DFT results

Task: estimate the HSE06 on r2SCAN+rVV10 geometries result for antipolar orthorhombic Pbca HfO2 with a titanium cation fraction of 9.38% (σ = 0, single SQS configuration, Hf29Ti3O64) (remark: not checked against measurements).
Answer: energy relative to the polar Pca21 phase -5.2 meV per formula unit

Task: estimate the r2SCAN meta-GGA result for monoclinic (P21/c) Hf0.25Zr0.75O2 with Ce on 6.25% of the cation sites (stress-free, one quasi-random Zr23Hf7Ce2O64 cell) (remark: not checked against measurements).
Answer: energy relative to the polar Pca21 phase -39.1 meV per formula unit

Task: estimate the r2SCAN meta-GGA result for Sn-substituted Pbcn HfO2 (3.12% of cation sites) containing uncompensated O-site vacancies on 3.12% of O sites (σ = 0, single SQS configuration, Hf31SnO62) (remark: not checked against measurements).
Answer: energy relative to the polar Pca21 phase 21.4 meV per formula unit

Q: What does r2SCAN+rVV10 give for lutetium-doped o-Hf0.5Zr0.5O2 (Pbcn), dopant content 6.25% of cation sites, compensating oxygen-vacancy content 1.56% of oxygen sites (σ = 0, single SQS configuration, Hf15Zr15Lu2O63) (remark: not checked against measurements)?
A: The energy relative to the polar Pca21 phase is 116.8 meV per formula unit.

Q: What does r2SCAN+rVV10 give for (Sc, F)-codoped ZrO2 in the antipolar Pbca structure (3.12% cation and 1.56% anion substitution, respectively) (σ = 0, single SQS configuration, Zr31ScO63F) (remark: not checked against measurements)?
A: The energy relative to the polar Pca21 phase is -12.9 meV per formula unit.

Task: estimate the r2SCAN meta-GGA result for antipolar orthorhombic Pbca HfO2 with a silicon cation fraction of 3.12% (σ = 0, single SQS configuration, Hf31SiO64) (remark: not checked against measurements).
Answer: energy relative to the polar Pca21 phase -1.2 meV per formula unit

Q: What does r2SCAN+rVV10 give for Sn-substituted ZrO2 (monoclinic, P21/c) with a Sn cation fraction of 18.8% (σ = 0, single SQS configuration, Zr26Sn6O64) (remark: not checked against measurements)?
A: The energy relative to the polar Pca21 phase is -22.1 meV per formula unit.

Q: What does DFT (PBEsol) give for cadmium-doped o-Hf0.5Zr0.5O2 (Pbcn), dopant content 3.12% of cation sites, compensating oxygen-vacancy content 1.56% of oxygen sites (σ = 0, single SQS configuration, Zr16Hf15CdO63) (remark: not checked against measurements)?
A: The energy relative to the polar Pca21 phase is 102.1 meV per formula unit.

Q: What does DFT (PBEsol) give for tetragonal (P42/nmc) ZrO2:Al with Al at a cation-site fraction of 6.25% and compensating V_O at an O-site fraction of 1.56% (σ = 0, single SQS configuration, Zr30Al2O63) (remark: the same calculation in r2SCAN+rVV10 missed its lab check)?
A: The energy relative to the polar Pca21 phase is 0.0 meV per formula unit.

Q: What does DFT (PBEsol) give for antipolar orthorhombic (Pbca) Hf0.5Zr0.5O2 with Ce on 6.25% of the cation sites (stress-free, one quasi-random Hf15Zr15Ce2O64 cell) (remark: not checked against measurements)?
A: The energy relative to the polar Pca21 phase is -9.8 meV per formula unit.

Q: What does DFT (PBEsol) give for tetragonal Hf0.5Zr0.5O2:Lu,Ta (P42/nmc, 6.25% Lu and 6.25% Ta relative to all cations) (σ = 0, single SQS configuration, Hf14Zr14Lu2Ta2O64) (remark: the same calculation in r2SCAN+rVV10 missed its lab check)?
A: The energy relative to the polar Pca21 phase is 43.5 meV per formula unit.

Task: estimate the r2SCAN meta-GGA result for antipolar orthorhombic (Pbca) ZrO2 with Ce on 6.25% of the cation sites, with the dopants filling adjacent cation planes in turn, normal to the polar phase's c axis (stress-free, Zr30Ce2O64 cell) (remark: not checked against measurements).
Answer: energy relative to the polar Pca21 phase -7.1 meV per formula unit

Q: What does DFT (PBEsol) give for antipolar orthorhombic Pbca HfO2 with a carbon cation fraction of 6.25% (σ = 0, single SQS configuration, Hf30C2O64) (remark: not checked against measurements)?
A: The energy relative to the polar Pca21 phase is -7.2 meV per formula unit.

Q: What does DFT-LDA give for t-Hf0.5Zr0.5O2 (space group P42/nmc) co-doped with 6.25% La and 6.25% Sc on cation sites plus 3.12% compensating V_O per O site (σ = 0, single SQS configuration, Hf14Zr14La2Sc2O62) (remark: the same calculation in r2SCAN+rVV10 missed its lab check; the polar phase is strongly distorted)?
A: The energy relative to the polar Pca21 phase is -12.2 meV per formula unit.

Q: What does DFT (PBEsol) give for tetragonal ZrO2:Sc,Nb (P42/nmc, 6.25% Sc and 6.25% Nb relative to all cations) (σ = 0, single SQS configuration, Zr28Sc2Nb2O64) (remark: the same calculation in r2SCAN+rVV10 missed its lab check)?
A: The energy relative to the polar Pca21 phase is 27.9 meV per formula unit.

Task: estimate the HSE06 on r2SCAN+rVV10 geometries result for monoclinic (P21/c) HfO2 where Nb occupies 3.12% of the cation sites and N occupies 1.56% of the anion sites (σ = 0, single SQS configuration, Hf31NbO63N) (remark: not checked against measurements).
Answer: energy relative to the polar Pca21 phase -73.1 meV per formula unit

Q: What does HSE06 on r2SCAN+rVV10 geometries give for tetragonal (P42/nmc) Hf0.5Zr0.5O2 with Ce on 9.38% of the cation sites (stress-free, one quasi-random Zr15Hf14Ce3O64 cell) (remark: the same calculation in r2SCAN+rVV10 missed its lab check)?
A: The energy relative to the polar Pca21 phase is 34.9 meV per formula unit.

Task: estimate the DFT-LDA result for nitrogen-substituted Hf0.5Zr0.5O2 in the antipolar orthorhombic Pbca structure (3.12% of anion sites substituted, compensating vacancies on 1.56% of oxygen sites) (σ = 0, single SQS configuration, Hf16Zr16O61N2) (remark: not checked against measurements).
Answer: energy relative to the polar Pca21 phase -12.2 meV per formula unit

Q: What does DFT-LDA give for tetragonal (P42/nmc) HfO2:Y with Y at a cation-site fraction of 6.25% and compensating V_O at an O-site fraction of 1.56% (σ = 0, single SQS configuration, Hf30Y2O63) (remark: the same calculation in r2SCAN+rVV10 missed its lab check)?
A: The energy relative to the polar Pca21 phase is 25.6 meV per formula unit.

Task: estimate the DFT-LDA result for non-polar orthorhombic (Pbcn) HfO2 with uncompensated vacancies on 1.56% of the O sites (variable-cell relaxation to zero stress, Hf32O63 supercell) (remark: not checked against measurements).
Answer: energy relative to the polar Pca21 phase 139.5 meV per formula unit

Q: What does DFT-LDA give for manganese-doped HfO2, monoclinic P21/c polymorph, 6.25% cation-site substitution, 3.12% of O sites vacant as compensation (σ = 0, single SQS configuration, Hf30Mn2O62) (remark: not checked against measurements)?
A: The energy relative to the polar Pca21 phase is -45.6 meV per formula unit.

Q: What does r2SCAN+rVV10 give for tetragonal (P42/nmc) ZrO2 with La on 12.5% of the cation sites and Ta on 12.5% of the cation sites (stress-free, one quasi-random Zr24La4Ta4O64 cell) (remark: this method missed its lab check; the polar phase is strongly distorted)?
A: The energy relative to the polar Pca21 phase is -36.7 meV per formula unit.

Q: What does HSE06 on r2SCAN+rVV10 geometries give for Sn-substituted Hf0.5Zr0.5O2 with the tetragonal P42/nmc structure and an Sn cation fraction of 12.5% (σ = 0, single SQS configuration, Hf14Zr14Sn4O64) (remark: the same calculation in r2SCAN+rVV10 missed its lab check)?
A: The energy relative to the polar Pca21 phase is 37.1 meV per formula unit.

Q: What does r2SCAN+rVV10 give for cation–anion co-doped tetragonal ZrO2 (P42/nmc) with Y on 6.25% of cation sites and F on 3.12% of anion sites (σ = 0, single SQS configuration, Zr30Y2O62F2) (remark: this method missed its lab check)?
A: The energy relative to the polar Pca21 phase is 26.2 meV per formula unit.